First-principles data

With PET-OMat-S (machine-learned potential), we obtain for RhMnSrP2 (No. 119) a single-crystal elastic constant C44 of 33.03 GPa, a ν_VRH of 0.271, a longitudinal sound speed in the polycrystalline material of 4.746 km s⁻¹, a transverse sound velocity vt of the polycrystalline aggregate of 2.659 km s⁻¹ and a θD from elastic constants of 336.8 K. With MACE-MPA-0 (machine-learned potential), we obtain for Ca2LiPO (No. 123) a single-crystal elastic constant C44 of 42.15 GPa, a ν_VRH of 0.211, a longitudinal sound speed in the polycrystalline material of 6.979 km s⁻¹, a transverse sound velocity vt of the polycrystalline aggregate of 4.225 km s⁻¹ and a θD from elastic constants of 534.4 K. With PET-OMat-S (machine-learned potential), we obtain for NiHfSi2 (No. 129) a single-crystal elastic constant C44 of 111.3 GPa, a ν_VRH of 0.245, a longitudinal sound speed in the polycrystalline material of 5.604 km s⁻¹, a transverse sound velocity vt of the polycrystalline aggregate of 3.258 km s⁻¹ and a θD from elastic constants of 437.1 K. Calculations on ordered GeS0.2Se0.4Te0.4 (No. 166) with PBEsol yield a single-crystal elastic constant C44 of 69.76 GPa, a ν_VRH of 0.197, a longitudinal sound speed in the polycrystalline material of 4.609 km s⁻¹, a transverse sound velocity vt of the polycrystalline aggregate of 2.832 km s⁻¹ and a θD from elastic constants of 329.1 K. With PET-OMAD-S (machine-learned potential), we obtain for Pb2BeMgAs4 (No. 82) a single-crystal elastic constant C44 of 27.27 GPa, a ν_VRH of 0.322, a longitudinal sound speed in the polycrystalline material of 3.541 km s⁻¹, a transverse sound velocity vt of the polycrystalline aggregate of 1.813 km s⁻¹ and a θD from elastic constants of 204.8 K. Calculations on MgSr4Se5 (No. 166) with PET-OMAD-S (machine-learned potential) yield a single-crystal elastic constant C44 of 34.09 GPa, a ν_VRH of 0.262, a longitudinal sound speed in the polycrystalline material of 4.192 km s⁻¹, a transverse sound velocity vt of the polycrystalline aggregate of 2.379 km s⁻¹ and a θD from elastic constants of 260.4 K. Calculations on CuPtCaSr (No. 216) with PBEsol yield a single-crystal elastic constant C44 of 23.78 GPa, an unscreened plasma energy averaged over polarisation directions of 5.080 eV, a bulk resistivity × MFP, directional mean of 13.05 10⁻¹⁶ Ω m², a ν_VRH of 0.315, a longitudinal sound speed in the polycrystalline material of 3.422 km s⁻¹ and a transverse sound velocity vt of the polycrystalline aggregate of 1.780 km s⁻¹. With PET-OMat-S (machine-learned potential), we obtain for ordered In0.8Ga0.2P0.4Sb0.6 (No. 160) a single-crystal elastic constant C44 of 20.09 GPa, a ν_VRH of 0.283, a Vickers hardness (empirical model) of 3.321 GPa, a longitudinal sound speed in the polycrystalline material of 3.773 km s⁻¹, a transverse sound velocity vt of the polycrystalline aggregate of 2.075 km s⁻¹ and a θD from elastic constants of 219.0 K. With PBEsol, we obtain for In2CuAgSe4 (No. 121) a single-crystal elastic constant C44 of 25.76 GPa, a ν_VRH of 0.360, a longitudinal sound speed in the polycrystalline material of 3.783 km s⁻¹, a transverse sound velocity vt of the polycrystalline aggregate of 1.769 km s⁻¹ and a θD from elastic constants of 201.2 K. With PET-OMat-S (machine-learned potential), we obtain for Cd3Au2 (No. 164) a single-crystal elastic constant C44 of 14.61 GPa, a ν_VRH of 0.433, a longitudinal sound speed in the polycrystalline material of 2.720 km s⁻¹, a transverse sound velocity vt of the polycrystalline aggregate of 0.936 km s⁻¹ and a θD from elastic constants of 113.0 K. Calculations on Mg4SrGe3 (No. 123) with PET-OMAD-S (machine-learned potential) yield a single-crystal elastic constant C44 of 32.05 GPa, a ν_VRH of 0.224, a longitudinal sound speed in the polycrystalline material of 4.893 km s⁻¹, a transverse sound velocity vt of the polycrystalline aggregate of 2.918 km s⁻¹ and a θD from elastic constants of 341.5 K. Calculations on YCaLiF6 (No. 143) with PET-MAD-S 1.6 (machine-learned potential) yield a single-crystal elastic constant C44 of 62.17 GPa, a ν_VRH of 0.270, a longitudinal sound speed in the polycrystalline material of 6.019 km s⁻¹, a transverse sound velocity vt of the polycrystalline aggregate of 3.381 km s⁻¹ and a θD from elastic constants of 498.1 K. With PBEsol, we obtain for RuMnTa2 (No. 225) a single-crystal elastic constant C44 of 87.36 GPa, a ν_VRH of 0.362, a longitudinal sound speed in the polycrystalline material of 5.058 km s⁻¹, a transverse sound velocity vt of the polycrystalline aggregate of 2.350 km s⁻¹ and a θD from elastic constants of 321.6 K. Calculations on Ga2SnGeSe2 (R3m) with r2SCAN+rVV10 yield a single-crystal elastic constant C44 of 12.86 GPa and a ν_VRH of 0.263. Calculations on CoRuTa4 (No. 97) with PET-OMat-S (machine-learned potential) yield a single-crystal elastic constant C44 of 49.95 GPa, a ν_VRH of 0.392, a longitudinal sound speed in the polycrystalline material of 4.312 km s⁻¹, a transverse sound velocity vt of the polycrystalline aggregate of 1.817 km s⁻¹ and a θD from elastic constants of 240.2 K. With PET-OMat-S (machine-learned potential), we obtain for InGaAlN3 (P3m1) a single-crystal elastic constant C44 of 72.94 GPa, a ν_VRH of 0.261, a Vickers hardness (empirical model) of 13.07 GPa, a longitudinal sound speed in the polycrystalline material of 6.976 km s⁻¹, a transverse sound velocity vt of the polycrystalline aggregate of 3.966 km s⁻¹ and a θD from elastic constants of 561.8 K. With PBEsol, we obtain for ZnCuYMg (No. 216) a single-crystal elastic constant C44 of 43.16 GPa, a ν_VRH of 0.291, a longitudinal sound speed in the polycrystalline material of 4.663 km s⁻¹, a transverse sound velocity vt of the polycrystalline aggregate of 2.531 km s⁻¹ and a θD from elastic constants of 319.0 K. With PET-OMAD-S (machine-learned potential), we obtain for ordered In0.5Al1.5NAs (No. 156) a single-crystal elastic constant C44 of 38.69 GPa, a ν_VRH of 0.341, a Vickers hardness (empirical model) of 5.160 GPa, a longitudinal sound speed in the polycrystalline material of 5.646 km s⁻¹, a transverse sound velocity vt of the polycrystalline aggregate of 2.775 km s⁻¹ and a θD from elastic constants of 357.5 K. Calculations on CuGdO2 (No. 194) with MACE-MPA-0 (machine-learned potential) yield a single-crystal elastic constant C44 of 17.55 GPa and a ν_VRH of 0.365. With PET-OMat-S (machine-learned potential), we obtain for La2PtS (R-3m) a single-crystal elastic constant C44 of 19.82 GPa, a ν_VRH of 0.346, a longitudinal sound speed in the polycrystalline material of 3.447 km s⁻¹, a transverse sound velocity vt of the polycrystalline aggregate of 1.672 km s⁻¹ and a θD from elastic constants of 186.0 K. With PET-OMAD-S (machine-learned potential), we obtain for LiAlTe2 (P-3m1) a single-crystal elastic constant C44 of 12.67 GPa, a ν_VRH of 0.311, a longitudinal sound speed in the polycrystalline material of 3.689 km s⁻¹, a transverse sound velocity vt of the polycrystalline aggregate of 1.932 km s⁻¹ and a θD from elastic constants of 224.7 K. With PET-OMAD-S+D3(BJ) (machine-learned potential), we obtain for GaZn3InSe6 (No. 160) a single-crystal elastic constant C44 of 15.50 GPa and a ν_VRH of 0.353. With PET-MAD-S 1.6 (machine-learned potential), we obtain for Ga2MgSe4 (No. 121) a single-crystal elastic constant C44 of 25.74 GPa, a ν_VRH of 0.266, a longitudinal sound speed in the polycrystalline material of 3.926 km s⁻¹, a transverse sound velocity vt of the polycrystalline aggregate of 2.217 km s⁻¹ and a θD from elastic constants of 250.1 K. With PET-OMAD-S (machine-learned potential), we obtain for Rh3Ca2Sb (No. 166) a single-crystal elastic constant C44 of 39.84 GPa, a ν_VRH of 0.319, a longitudinal sound speed in the polycrystalline material of 4.844 km s⁻¹, a transverse sound velocity vt of the polycrystalline aggregate of 2.499 km s⁻¹ and a θD from elastic constants of 314.5 K.